Simulation summary

FeCo<sub>4</sub>Mn (#191), -2.4% uniaxial strain parallel to [0001] | MEAM (force field) | atomic volume: 11 Å3/atom
Ba2Br5 (Ibam) | DFT (PBEsol) | Θ<sub>D</sub> (elastic): 179.4 K
PbNb<sub>2</sub>O<sub>6</sub> (#12) | HSE06 hybrid DFT | minimum optical phonon frequency ω<sub>min</sub> at the Γ point (imaginary modes negative): 47.48 cm-1
Ba<sub>2</sub>AuSb (#225) | PBEsol+D3(BJ) | minimum optical phonon frequency ω<sub>min</sub> at the Γ point (imaginary modes negative): 48.62 cm-1
TlCdRhI<sub>6</sub> (#149) | r2SCAN+D3(BJ)-ATM+SOC | theoretical direct gap E<sub>g</sub>,dir: 1.249 eV
trigonal LiNaSe2Zn (P3m1, trigonal) | WC | average electron effective mass: 0.13 m_0
Ba<sub>6</sub>HfO<sub>8</sub> (#225), under 4 GPa pressure | r2SCAN meta-GGA | a-axis length: 10.60 Å | mass density: 6.301 g/cc | nearest-neighbor distance averaged over all atoms: 2.407 Å | shortest bond length from Ba to its first coordination sphere: 2.650 Å | largest Ba–ligand distance in the first coordination shell: 2.701 Å | change in cell volume: -4.377 %
Cr<sub>3</sub>Bi<sub>2</sub> (#166) | PET-OMat-S (machine-learned potential) | modulus of rigidity (Hill average): 28.28 GPa | VRH Young's modulus: 74.45 GPa | elastic modulus C<sub>11</sub>: 98.11 GPa | elastic modulus C<sub>12</sub>: 48.99 GPa | elastic modulus C<sub>13</sub>: 48.51 GPa | elastic modulus C<sub>33</sub>: 122.6 GPa
Cd6HfO8 (Fm-3m) | r2SCAN meta-GGA | mass density: 7.875 g/cc | nearest-neighbor distance averaged over all atoms: 2.231 Å | a-axis length: 9.388 Å | Cd–neighbour distance averaged over the 6 closest atoms: 2.356 Å
CuGaS<sub>2</sub> (#9) | DFT (PBEsol) (remark: doubtful: it relaxed to a cell whose proportions differ from the given one's by over 8%) | compression modulus: 88 GPa; vs observed: CuGaS2 (chalcopyrite, I-42d): bulk modulus = 94 GPa
Ag2ZnBr4 (I-4) | r2SCAN meta-GGA | mass density: 4.841 g/cc | nearest-neighbor distance averaged over all atoms: 2.504 Å | a-axis length: 5.952 Å | cell parameter along the c axis: 11.63 Å | mean Br-site bond distance (CN = 3): 2.613 Å
BaZrAg (#129) | r2SCAN meta-GGA | E<sub>form</sub>: 0.1 eV/atom